First-principles data

Compound	Space group	System	Functional	Result
La6BiO12 (lanthanum bismuth oxide)	R-3	Cl atom occupying an O lattice site (next to 1 Bi), 1 in every 24 substituted	PBEsol	density of states N(E) averaged over approximately EF ± 0.4 eV 0.723 states/eV per atom
K2InTiCl6 (potassium indium titanium chloride)	R-3	-	PBEsol	speed of sound (longitudinal, polycrystalline) 3.093 km s⁻¹; transverse sound velocity vt of the polycrystalline aggregate 1.363 km s⁻¹; Debye temperature ΘD from the average sound velocity 149.6 K
HgZn2Te3 (mercury zinc telluride)	Cm	Se atom occupying a Te lattice site (site 1 of 6), 1 in every 18 substituted	DSH	computed largest gap near EF 1.581 eV; computed E_LUMO − E_HOMO 1.581 eV
TaRh3	-	(111) film, about 11 Å thick	PBEsol	work function Φ 5.07 eV
Ga5Al2PAs6	I-4m2	neutral P antisite on the As site (site 2 of 3), 28 atoms per supercell, pure elements as reference	r2SCAN	formation energy E_f -0.09 eV
CdHg2S2Se	C2	neutral Cd interstitial, 24-atom cell, from the pure elements	MACE-MPA-0+D3(BJ) (machine-learned potential)	formation energy E_f 0.64 eV
Hf4ZnInC2 (hafnium zinc indium carbide)	P-6m2	neutral Hf vacancy defect (site 2 of 2), supercell of 32 atoms	r2SCAN	mean outward NN displacement Δr around the defect 0.107 Å; max. displacement of host atoms 0.341 Å
TiV intermetallic	P4/nmm	-	PBEsol	elastic stiffness constant C13 107.6 GPa; elastic stiffness constant C33 197.1 GPa; elastic stiffness constant C44 20.90 GPa; νH 0.386; speed of sound (longitudinal, polycrystalline) 5.839 km s⁻¹; transverse sound velocity vt of the polycrystalline aggregate 2.516 km s⁻¹